Simulation summary

Zn2Pt3Si in R-3m, no. 166 by DFT-PBEsol → shear modulus (Hill average) 55.89 GPa, Young's modulus (Hill average) 152.4 GPa, elastic constant C11 291.9 GPa, elastic constant C12 133.0 GPa, elastic constant C13 125.4 GPa, elastic constant C33 324.3 GPa
La2PtAl in R3m, (11-20) surface, 13.6 Å film by DFT-PBEsol → calculated band gap 0.00 eV
TaWAu in P4/nmm, no. 129 by DFT-HSE06 → density of states within about 0.2 eV of the Fermi level 0.505 states/eV per atom
Pb4SnS4Se in Imm2, no. 44, (010) surface plane, 5.9 Å film by DFT-r2SCAN → electron affinity 2.76 eV